{"formula": "CrWCl₆", "sg": "P3̄1m, trigonal", "xc": "r2SCAN+U+rVV10", "largest atomic moment [μB]": 2.66, "magnetisation [T]": 0.00, "lead of parallel spins over the best other order [meV per magnetic atom]": -108}